- ZrTi2Nb6 (C2/m): HSE06 calculated E_gap 0.00 eV
- Cu2AlGaTe4 (C2): HSE06 (remark: doubtful: it includes the strain energy of another functional's geometry) E_mix (ref. CuGaTe2 and CuAlTe2, both I-42d) 0.480 meV/atom
- YSc5C2 (C2/m): r2SCAN calculated density 3.426 g cm⁻³, mean nearest-neighbour (NN) spacing 2.307 Å, cell parameter a 5.842 Å, unit-cell edge length b 10.26 Å, unit-cell edge length c 5.838 Å, β angle of the conventional unit cell 110.6 degrees
- Fr2NaAlCl6 (Fm-3m), (110) surface, t_film = 14.6 Å: r2SCAN+rVV10 ionization potential 6.79 eV
- CsY2TlSe4 (P-6m2), (11-20) surface, t_film = 6.2 Å: HSEsol ionization potential 4.53 eV
- La2AuGa7 (P-4m2), neutral C interstitial, 30-atom cell, from the pure elements: r2SCAN+D4 (remark: doubtful: it includes the strain energy of another functional's geometry) formation enthalpy 2.37 eV
- CdHgS2 (Pna21), Zn-for-Hg substitution, sublattice concentration 1/8: r2SCAN cell parameter a 7.194 Å, unit-cell edge length b 8.295 Å, unit-cell edge length c 6.773 Å, mean dopant–neighbour distance over the 4 closest atoms 2.360 Å, relative change in mean atomic volume -1.781 %
- Ta2Te3, neutral Te vacancy defect (site 3 of 3) in a sheet, cell size N_atoms = 30: r2SCAN near-Fermi-level density of states (DOS, window half-width ≈ 0.4 eV) 0.376 states/eV per atom
- keithconnite (Pd20Te7), Al-for-Pd substitution (site 1 of 4), sublattice concentration 1/20: PBEsol near-Fermi-level density of states (DOS, window half-width ≈ 0.4 eV) 0.416 states/eV per atom
- rhombohedral perovskite lanthanum aluminum oxide: r2SCAN E_f -3.69 eV atom⁻¹; vs measured: formation enthalpy -1801.6 kJ/mol, or -3.7345 eV/atom (perovskite, 298 K)
- iron carbide (R-3c), N-for-C substitution, sublattice concentration 1/8: r2SCAN near-Fermi-level density of states (DOS, window half-width ≈ 0.4 eV) 0.592 states/eV per atom, spin polarization ratio near the Fermi energy -55.76 %, total spin moment per cell 53.61 μB, largest local spin magnetic moment μ_spin 2.345 μB
- Zr4MnRh3 (P4/mmm): PBEsol calculated E_gap 0.00 eV
- MnFe3Ni (I4mm): PBEsol near-Fermi-level density of states (DOS, window half-width ≈ 0.2 eV) 1.574 states/eV per atom, spin polarization ratio near the Fermi energy -23.37 %, largest local spin magnetic moment μ_spin 2.551 μB
- Ba8Rh3Ag (R-3m), neutral Rh vacancy defect, cell size N_atoms = 24: optB88-vdW near-Fermi-level density of states (DOS, window half-width ≈ 0.4 eV) 0.667 states/eV per atom
- In2Ga2Al3Sb7 (P1), Si-for-Sb substitution (site 3 of 7), sublattice concentration 1/14: HSE06 (remark: doubtful: it includes the strain energy of another functional's geometry) substitution energy E_sub 1.36 eV
- AgSCO3F3 (R-3), 2D slab, 2 monolayers: r2SCAN+D3(BJ) CBM effective mass 0.83 m₀
- ζ′-Au5Sn: HISS near-Fermi-level density of states (DOS, window half-width ≈ 0.4 eV) 0.227 states/eV per atom
- RhPt3Zn4 (P4/mmm), Pd-for-Pt substitution (site 2 of 3), 16.7% Pd doping: AM05 near-Fermi-level density of states (DOS, window half-width ≈ 0.4 eV) 0.256 states/eV per atom
- Mg4GaSn5 (P4/mmm), (110) surface, t_film = 9.4 Å: HSE06 vacuum work function 3.97 eV
- PdCuSn (I4/mmm): PET-MAD-S 1.6 (machine-learned potential) E_f -0.24 eV atom⁻¹
- Ba7Ca (Fm-3m): HSE06 near-Fermi-level density of states (DOS, window half-width ≈ 0.4 eV) 1.416 states/eV per atom
- AuZn5 (P-62m), Al substituting for Zn (next to 3 Au and 9 Zn), 6.67% Al: HSE06 near-Fermi-level density of states (DOS, window half-width ≈ 0.4 eV) 0.180 states/eV per atom
- Ba2CdPoO6 (Fm-3m), N-for-O substitution, sublattice concentration 1/24: HSE06 (remark: doubtful: it includes the strain energy of another functional's geometry) substitution energy E_sub 5.25 eV
- potassium silver carbonate (Ibca), F-for-O substitution (4-fold site), sublattice concentration 1/12: HSE06 calculated widest band gap in the vicinity of the Fermi level 1.652 eV, calculated E_LUMO − E_HOMO 0.838 eV, total spin moment per cell 1 μB, largest local spin magnetic moment μ_spin 0.076 μB
- NaNiO2 (P21/c), (010) surface, 9.0 Å film: r2SCAN CBM depth below vacuum 3.86 eV
- YNiGa (Pnma), (010) surface, t_film = 6.4 Å: rev-vdW-DF2 near-Fermi-level density of states (DOS, window half-width ≈ 0.2 eV) 0.936 states/eV per atom
- Zr2TaRh (P4/mmm), (110) surface, t_film = 4.6 Å: r2SCAN vacuum work function 3.81 eV
- L12 Ni3Sn (Pm-3m), Ge substituting for Ni, 1 in 24: r2SCAN substitution energy E_sub 0.84 eV
- MgAlNO (Pca21): SevenNet-0 (machine-learned potential) isotropic shear modulus μ (Hill approximation) 71.19 GPa, Young's modulus (Voigt–Reuss–Hill average) 184.7 GPa, Poisson's ratio from the Hill-averaged bulk and shear moduli 0.297
- Y2AgSn (P4/mmm), Li-for-Ag substitution, sublattice concentration 1/8: PET-OMat-S (machine-learned potential) substitution energy E_sub 0.30 eV
- YNi4GaAl2 (R-3m), (11-20) surface, t_film = 8.0 Å: PBEsol γ_surf 1.75 J/m^2
- NiCuAl4 (P-3m1), neutral Ni vacancy, 24-atom cell, from the pure elements: rVV10 (remark: doubtful: it includes the strain energy of another functional's geometry) formation enthalpy 1.42 eV